First-principles data

According to DD-PBE0 on HSE06 geometries, Co on Al's site in α-Al2O3 (R-3c) (charge -1, spin 3/2, about C3 symmetry, nucleus: Al with 6 O at 1.81 to 1.98 Å, 3.57 Å from the atom with the most spin, mean of 3 alike) (remark: the isotropic part lacks core polarization) has an isotropic component of the aluminum-27 hyperfine interaction of 0.46 MHz and a ²⁷Al dipolar hyperfine coupling b (A∥ = a_iso + 2b) of 0.43 MHz.
According to HSE06 on r2SCAN geometries, AlSb (space group F-43m) doped with Te to 1.1×10²¹ cm⁻³ (6.25% substitution of Sb) (neutral dopants in a periodic supercell, lattice constants fixed at the undoped r2SCAN+rVV10 values, without SOC) (remark: not checked against measurements) has a Fermi energy measured from the bottom of the conduction band for rigid filling of the undoped host bands with as many electrons of 0.273 eV and a Fermi-level density of states N(EF) for the same number of electrons in rigid host bands of 7.5e+21 per eV per cm³.
At the rev-vdW-DF2 level, a 6-atom Ti cluster on α-cristobalite SiO2(101) with 2.4 OSiMe3 and 2.4 OH per nm² (lowest form found, unreacted with the surface) (remark: the same calculation in r2SCAN+rVV10 missed its lab check; may include a change of the surface itself; an atom lies within the surface; includes the cost of raising sunken adatoms to the surface; a much lower form may have been missed; rests on an intact structure that is metastable against reacting with the surface; the flat form may be barely stable, or a saddle; the heaped form may be barely stable, or a saddle; the flat form isn't level) shows an Eb = [n E_adatom/slab − E_cluster/slab − (n − 1) E_slab]/n of 2.30 eV.
According to r2SCAN+rVV10 on rev-vdW-DF2 geometries, an ordered monolayer of the phosphonic acid C6H6F9O3P (R-PO(OH)2 → RPO3H* + ½ H2, R = 1H,1H,2H,2H-perfluorohexyl) on bare Rh(111) (2.68 molecules per nm², 1 per cell) (remark: this kind of calculation missed its lab check; such changes were mostly too negative) has a work-function modification Δϕ due to the coating of -0.02 eV.
At the r2SCAN+rVV10 level, a loss peak (mostly the antisymmetric deformation of CH3 bonded to N) in the infrared difference spectrum (after less before, reacting groups only, field normal to the surface, 20 cm-1 line width) of the step NMe2* + H* → HNMe2 (earlier: HNMe2 dissociates at a bond to H) on bare Mo(110) (1.1 nm² cell) (remark: not checked against measurements; the product may have lower forms) shows a per-cell reduction in infrared intensity IIR, from peak height as a single-line equivalent of 8.1 km/mol.
At the r2SCAN on r2SCAN+rVV10 geometries level, a C atom (bonded to 3 H and O) of intact adsorbed MeOH on (2×2) adatom and rest-atom reconstruction of bare Si(111) (surface coverage 0.65 nm⁻²) (remark: the real surface's full reconstruction is left out) shows an atoms-in-molecules (AIM) charge on C in the ground state of 0.34 e.
At the HSE06 level, C replacing Si next to Ti replacing Si in β-silicon nitride (total magnetic moment 1 μB for q = -1 and 0 μB for q = -2, metastable configuration at q = -1) (remark: the spin is unsure) shows a double acceptor level (-1/-2) above Ev of 3.34 eV and a double acceptor level (-1/-2) below Ec of 2.43 eV.
According to r2SCAN+rVV10, Mo/InAs(110) (single adatom, bare surface) (remark: this method missed its lab check on barriers; the adatom is metastable, as it's lower once it enters or rearranges the surface; it may sink or react before it hops; it lies within the top layers, so is no ordinary adatom; functionals disagree on its spin) has a surface migration energy by the hopping mechanism, easiest direction of 0.735 eV.
According to rev-vdW-DF2, an ordered monolayer of the phosphonic acid C18H39O3P (R-PO(OH)2 → RPO3H* + ½ H2, R = octadecyl) on unmodified TiN (100) surface (4.48 molecules per square nanometre, with 2 in the computational cell) (remark: this kind of calculation missed its lab check; such changes were mostly too negative) has a work-function modification Δϕ due to the coating of 0.37 eV.
According to binary-encounter-Bethe (BEB) theory on Hartree-Fock orbitals with an ωB97M-V threshold, gaseous AlMe2(dmae) (name: (2-dimethylaminoethoxo)dimethylaluminium) (remark: this method missed its lab check) has a total electron-impact ionization cross section at the peak of 22.2 Å².
According to HSE06, Re replacing Al in AlSb (aluminum antimonide) (atoms exchanged with reservoirs of the pure elements) (remark: a hybrid suits this metal reservoir poorly; not checked against measurements) has a formation energy (EF = Eg/2) of 3.90 eV, a q minimizing the formation energy E_f(q) at EF = Eg/2 above the VBM of 0.00 e, a defect formation energy at the valence band maximum (q = +1) of 3.65 eV, a defect formation energy at the valence band maximum (q = 0) of 3.90 eV and a defect formation energy at the valence band maximum (q = -1) of 5.29 eV.
At the r2SCAN level, In-for-Ti substitution in amorphous TiSi (mean value over the sites sampled) (remark: not checked against measurements; a learned potential made the glass; some hops differ from the host atom's; sites were chosen for an easy hop of the host's atom) shows a solute–vacancy binding energy for an adjacent Ti vacancy (positive = attraction) of 0.21 eV.
According to optB86b-vdW on r2SCAN geometries, Ir diffusing by the vacancy mechanism in CoSi2 (cobalt disilicide) (Fm-3m, No. 225) (begun from Ir on an Si site and an Si vacancy, lowest pair configuration with Ir relocated to an Co site) (remark: the same calculation in r2SCAN missed its lab check; an upper bound; a lower path may be missing) has a diffusion activation energy at constant vacancy concentration of 1.57 eV.
At the LC-ωPBE-D3(BJ)/SMD//B3LYP-D4 level, the aqueous cleavage of the Si-O bond of SiF2-O in the ring SiF2O(SiH2O) (a cluster model of strained SiO2) by HF with H3O⁺ (3 further explicit waters, etchant at 1 mol/L, its parts already together, associative path) (remark: this method missed its lab check) shows a Gibbs free energy of the reactant complex relative to the separated reactants at 25 °C of 33.6 kJ/mol, a ΔG(separated reactants → intermediate adduct) at 25 °C of -35.9 kJ/mol and a Gibbs free energy change from the separated reactants to the product complex at 25 °C of -94.5 kJ/mol.
At the PBEsol on HSE06 geometries level, Mg replacing Hf next to Mg replacing Hf in ferroelectric orthorhombic hafnium oxide (charge -1, spin 1/2, about C1 symmetry, nucleus: O with 3 Hf at 2.12 to 2.21 Å and 1 Mg at 2.16 Å, 2.99 Å from the atom with the most spin) (remark: this charge is never the stable one; the electron may be partly the host's own) shows an isotropic hyperfine interaction with the oxygen-17 nucleus of -4.39 MHz, an anisotropic part b of the ¹⁷O hyperfine interaction (A∥ = a_iso + 2b) of -6.51 MHz, a ¹⁷O quadrupole coupling constant of 1.22 MHz and a Voronoi spin population of the atom of 0.040 electrons.
At the r2SCAN with half a core hole level, an O atom (neighbours Ga at 1.84 Å (which has 4 O), Ga at 1.84 Å (4 O), Ga at 1.89 Å (5 O)) in amorphous In-Ga-O with In:Ga = 1:2 (defect-free, melt-quenched sample 3, broadened by 1 eV, energy scale aligned to the experimental peak of ZnO) (remark: such values missed their lab check; a learned potential made the glass) shows an O K-edge absorption threshold (taken at a cross-section of 0.25 Mb) of 533.64 eV, a centroid energy of the O K-edge absorption spectrum between 528 and 548 eV of 539.48 eV, a position of the 1st of 2 absorption peaks at the O K edge of 537.4 eV and an O K-edge NEXAFS peak energy (2nd peak out of 2) of 545.6 eV.
At the ωB97X-D3(BJ) level, the bimolecular gas-phase abstraction step SiCl3 + HfI4 → SiCl3I + HfI3 shows a reacting Hf-I bond length in reactant 1 of 2.64 Å, a MBO(Hf–I) for the reacting bond in the first reactant of 1.26 and a q_Hirshfeld(Hf) in the first reactant of 0.39 e.
According to r2SCAN, SiGe (space group F-43m) doped with Mn to 1.5×10²¹ cm⁻³ (6.25% substitution of Si) (ordered alloy, periodic neutral dopants on -43m-symmetry sites, pristine r2SCAN cell) (remark: not checked against measurements) has an average distance from Mn to its nearest neighbors of 2.457 Å, a Mn off-center displacement of 0.00 Å, a total moment μ_tot per dopant of 3 Bohr magnetons and an average first-shell distance around the replaced atom in the undoped lattice of 2.402 Å.
According to optB88-vdW//rev-vdW-DF2, AlCl3 adsorbed on Al/Cu-terminated θ-CuAl2(101) (remark: the same calculation in rev-vdW-DF2 missed its lab check) has an adsorption energy (negative values indicate binding) of -1.61 eV and a formation energy, ΔE_form, using solid Al, HCl gas and H2 gas as references of -4.90 eV.
At the HSE06 on r2SCAN+rVV10 geometries level, non-polar orthorhombic (Pbcn) Hf0.5Zr0.5O2 (clamped to the polar phase's (011) plane at +2% biaxial strain, in its own lowest orientation, one quasi-random Hf16Zr16O64 cell) (remark: not checked against measurements) shows a ΔE_HOMO relative to the polar Pca2_1 film, aligned at the anions of -0.34 eV and an E_CBM − E_CBM(polar Pca21 film), aligned at the anions of 0.12 eV.
At the DD-RSH-CAM level, Zr on Ca's site in CaF2 (Fm-3m) (remark: a further charge may be stable) shows a lowest value of q among the stable charge states of -2 e.
According to r2SCAN, interstitial H in amorphous Sn-Zn oxide (Sn:Zn = 1:1) (charge -1, as a hydroxyl whose O is bonded to Sn at 2.17 Å, Zn at 2.17 Å, Zn at 2.18 Å, with the next O 1.7 Å from H) (remark: a learned potential made the glass; this method's wavenumbers just missed their lab check) has a harmonic O–H bond-stretching wavenumber of 3064 1/cm, a r(O–H) of 0.998 Å and a QTAIM charge of H of 0.62 e.
At the PBEsol level, an isolated Hf atom adsorbed at the B-type ledge of Al(111) (triangular microfacet geometry) (remark: the adatom is metastable, as it's lower once it enters or rearranges the surface) shows a relative energy of the lower-edge step site (terrace = 0) of -1.213 eV.
According to LAK on r2SCAN geometries, a Zn atom (bonded to 4 O; 2.62 Å from the defect) at interstitial H (charge +1; as a hydroxyl; nearest metals Zn at 2.5 Å, Zn at 2.6 Å, Zn at 2.6 Å, In at 2.6 Å and In at 2.8 Å) in amorphous In-Zn oxide (In:Zn = 1:1) (remark: such values missed their lab check; a learned potential made the glass) has a zinc-67 quadrupolar coupling C_Q of 25.5 MHz.
At the rev-vdW-DF2 level, Hf(CH3O)(MeCp)2(CH3)(NH) adsorbed on Hf/N-terminated HfN(100) (remark: some starts fell apart, so it may be short-lived) shows a net QTAIM charge on the adsorbate of -1.45 e, a work function shift on adsorption at 1 adsorbate per 1.54 nm² of 0.16 eV and a maximum harmonic vibrational wavenumber of the adsorbate of 3393 1/cm.
At the HISS level, an O vacancy near the interface of amorphous HfO2 on monolayer WSe2 (3.2 Å into the amorphous HfO2 from interface 1, at a site bonded to 3 Hf) (remark: one site in one model; one charge is only metastable; the defect moves or rebonds away from this site; the same calculation in HSE06 missed its lab check) shows a defect level (+1/0) above the valence band edge of monolayer WSe2 of 1.86 eV.
At the r2SCAN level, an O atom (of a hydroxyl; neighbours Zn at 2.02 Å (which has 4 O), In at 2.19 Å (5 O), In at 2.35 Å (6 O); H at 0.988 Å; 0.99 Å from the defect) at two interstitial H from a split H2 (charge 0; as one H on metal and a hydroxyl; the metals nearest to either H are In at 1.8 Å, Zn at 2.3 Å, In at 2.6 Å, In at 2.8 Å and In at 3.2 Å) in amorphous In-Zn-O with In:Zn = 5:1 (remark: such values missed their lab check; a learned potential made the glass) shows a ¹⁷O NMR quadrupolar coupling parameter C_Q of -4.33 MHz and an asymmetry parameter η of the electric field gradient tensor of 0.51.
At the r2SCAN+rVV10 level, layered hexagonal (held flat) ZnO with Sc on 12.5% of the cation sites and compensating vacancies on 6.25% of the cation sites (stress-free, one quasi-random Zn39Sc6O48 cell) shows an a-axis length of 3.426 Å and a c-axis lattice constant of 4.485 Å.
At the r2SCAN on r2SCAN+rVV10 geometries level, the reaction Si-O + H2S → Si-SH + H-O of one molecule with one Si-O bond in fluorosilicate glass (SiOF) with 7% F (modelled as Si36F8O68) (at one 1.63 Å bond picked for a low product, with the attacked Si bonded to 4 O, and the leaving O to 2 Si at an angle of 128° to the bond) (remark: barely checked against measurements; the glass is a bond-switching model; probably about 0.2 eV too low, to judge by coupled cluster on molecules) shows an ETS (vs. free gas + empty glass) of 3.17 eV and a ΔE‡ relative to the molecule's lowest minimum beside the bond of 2.82 eV.
According to r2SCAN with HSE06 band edges, Ca replacing Al in rhombohedral lanthanum aluminate (R-3c, No. 167) (atoms exchanged with reservoirs of the pure elements) (remark: not checked against measurements) has a formation energy (EF = Eg/2) of 3.83 eV and a q minimizing the formation energy E_f(q) at EF = Eg/2 above the VBM of -1 e.
According to LAK on r2SCAN geometries, an O atom (bonded to 1 In, 1 Ga and 1 Zn; 3.83 Å from the defect) at an O vacancy holding one H (charge +1; as H on metal; the missing O was bonded to 1 Ga and 3 Zn; nearest metals Ga at 1.8 Å, Zn at 2.1 Å, Zn at 2.4 Å, Zn at 2.5 Å and In at 3.2 Å) in a-In–Ga–Zn–O with cation ratio In:Ga:Zn = 3:2:1 (remark: such values missed their lab check; a learned potential made the glass) has a ¹⁷O NMR quadrupolar coupling parameter C_Q of 4.57 MHz.
According to G0W0@r2SCAN + r2SCAN relaxation energies, vanadium replacing Al in YAl3N4 (Cm, No. 8) (ordered compound, not a random alloy, Wyckoff site 2a, 4 × N at d_avg = 1.95 Å) (remark: less sure for a partly filled d or f shell; the host's gap may be too narrow; not converged with the cell's size; not checked against measurements) has a double donor level (+2/+1) above Ev of 1.63 eV.